Simulation summary

Within PBEsol, the band of the C-C stretch of CH2 bonded to C and Si (mixed with the C-C stretch of CH3 bonded to C; rock of CH3 bonded to C; one mode per cell) at the reacting site before the step O-H* + O-Si(nPr)Cl2* → (O)2Si(nPr)Cl* + HCl (earlier: Si(nPr)Cl3 binds at O-H and loses Cl as HCl) on OH-terminated amorphous SiO2 (4.1 OH nm⁻²) (cell area 1.5 nm²) (remark: such values missed their lab check in r2SCAN+rVV10; one small patch, and a learned potential made the glass) is found to have a ν̃_harm of 891 cm⁻¹.